Ga vacancy near the interface of an Al2SiO5 layer on a GaN(0001) substrate, 3.5 Å into GaN from interface 1, Ga-polarity (0001) face of GaN touching Al2SiO5, 4 bonds to N
functional: HSE06
remark: one site in one model; a metastable level; includes a wider rearrangement of the stack; this method missed its lab check
(+1/0) charge transition level above the VBM of GaN: 2.31 eV
(+1/0) charge transition level below the CBM of GaN: 0.90 eV
(+1/0) charge transition level above the VBM of amorphous Al2SiO5: 3.10 eV
(+1/0) charge transition level below the CBM of amorphous Al2SiO5: 2.62 eV

CH2NH2* dissociation to CHNH2* + H* at the (111) surface of platinum
functional: RPBE//rev-vdW-DF2
forward activation barrier from the adsorbed reactant: 0.98 eV